Sn₃AlZn₄SrBa (I2₁2₁2₁, orthorhombic)
functional: PBEsol
energy relative to the composition-weighted average of Ba₂Zn₄AlSn₃ and Sr₂Zn₄AlSn₃ in their P4̄m2 forms: 2.691 meV/atom